DFT results

## tetragonal USbS(100) surface (space group P4/nmm, #129), 6.0 Å film
LDA results
electronic DOS in a window of about ±0.2 eV centered on the Fermi energy: 2.304 states/eV per atom
spin polarisation near the Fermi level: 84.45 %
highest spin moment of any atom: 1.894 μ_B

## monoclinic Sc4BBr3Cl2(010) surface (space group C2/m, #12), 5.4 Å film
r2SCAN+SOC results
electronic DOS in a window of about ±0.2 eV centered on the Fermi energy: 0.658 states/eV per atom

## rhombohedral BaNiCu2(11-20) surface (space group R-3m, #166), 8.3 Å film
BLYP results
electronic DOS in a window of about ±0.2 eV centered on the Fermi energy: 0.597 states/eV per atom

## La2Fe2O3S2 (space group I4/mmm), (100) surface, 5.9 Å film
r2SCAN results
electronic DOS in a window of about ±0.2 eV centered on the Fermi energy: 0.100 states/eV per atom
spin polarisation near the Fermi level: -88.29 %
highest spin moment of any atom: 3.663 μ_B

## hexagonal V2WB6(10-10) surface (space group P6/mmm, #191), 9.0 Å film
TM results
remark: doubtful
electronic DOS in a window of about ±0.2 eV centered on the Fermi energy: 0.563 states/eV per atom

## trigonal HfTa3C2As2 (space group P3m1, #156)
r2SCAN+SOC results
electronic DOS in a window of about ±0.2 eV centered on the Fermi energy: 0.246 states/eV per atom

## Ca3Mg4 (space group I4/mmm)
r2SCAN results
remark: doubtful
electronic DOS in a window of about ±0.2 eV centered on the Fermi energy: 0.512 states/eV per atom

## V4Fe5Al (space group P4/mmm), (110) surface, 6.0 Å film
PBEsol results
electronic DOS in a window of about ±0.2 eV centered on the Fermi energy: 0.909 states/eV per atom
spin polarisation near the Fermi level: -11.58 %
highest spin moment of any atom: 0.364 μ_B

## tetragonal Sc4RhGa3(110) surface (space group P4/mmm, #123), 4.7 Å film
PBEsol results
electronic DOS in a window of about ±0.2 eV centered on the Fermi energy: 1.065 states/eV per atom

## Mn3Fe, (0001)-oriented film, about 12 Å thick ({0001} on the underlying hexagonal axes)
mBEEF results
electronic DOS in a window of about ±0.2 eV centered on the Fermi energy: 0.988 states/eV per atom

## tetragonal SrMgAg(100) surface (space group P4/nmm, #129), 6.8 Å film
HSE06 results
electronic DOS in a window of about ±0.2 eV centered on the Fermi energy: 0.559 states/eV per atom

## tetragonal Au4GaSnSb2(100) surface (space group I4/mmm, #139), 14.0 Å film
LDA results
remark: doubtful
electronic DOS in a window of about ±0.2 eV centered on the Fermi energy: 0.482 states/eV per atom